Within r2SCAN, a dilute Ga solute in Co7NiSi16 (space group Fm-3m) is found to have an enthalpy of dissolution per Ga atom of 0.40 eV, a heat of solution of gallium at its solubility limit of 0.48 eV and a ΔV per Ga atom of 3.3 Å3. Within r2SCAN, a dilute Ga solute in NbGe (space group P2_13) is found to have an enthalpy of dissolution per Ga atom of 0.39 eV, a heat of solution of gallium at its solubility limit of 0.57 eV, a ΔV per Ga atom of 0.4 Å3 and a change in heat of solution ΔH_sol on going from the elemental reference to saturation of 0.18 eV. A dilute Ga solute in Co3C (space group Pnma) was studied in r2SCAN, where its enthalpy of dissolution per Ga atom equals 0.55 eV, its heat of solution of gallium at its solubility limit equals 0.92 eV and its ΔV per Ga atom equals 3.4 Å3. A dilute Ga solute in Ti6CN (space group P-31c) was studied in r2SCAN, where its enthalpy of dissolution per Ga atom equals 0.87 eV, its heat of solution of gallium at its solubility limit equals 2.40 eV and its ΔV per Ga atom equals 12.8 Å3.